1. Mg2FeGa3(10-10) surface (No. 194), 4.5 Å thick film: DFT (PBEsol) DOS within ~0.2 eV of EF 0.637 states/eV per atom, highest spin moment of any atom 1.954 μB